## OsRu$_{3}$Sb$_{8}$ (No. 12)
PET-OMat-S (machine-learned potential) results
bulk modulus: 118 GPa

## ordered InTe$_{0.5}$Se$_{0.5}$ (No. 160)
PBE+D3(BJ) results
bulk modulus: 27 GPa

## titanium bismuth iron oxide (TiBiFe2O6) (R3, No. 146)
CHGNet 0.3.0 (machine-learned potential) results
bulk modulus: 111 GPa

## AuScHg$_{2}$ (No. 225)
PET-MAD-S 1.6 (machine-learned potential) results
bulk modulus: 87 GPa

## ordered Mg$_{0.5}$Zn$_{0.5}$O (No. 31)
MACE-MPA-0 (machine-learned potential) results
bulk modulus: 125 GPa

## MgCo$_{3}$O$_{4}$ (No. 8)
rigid-ion Morse (force field) results
bulk modulus: 117 GPa

## WPdGe (P-62m)
MACE-MPA-0 (machine-learned potential) results
bulk modulus: 255 GPa

## AgAl$_{5}$ (No. 12)
GGA-PBE results
bulk modulus: 82 GPa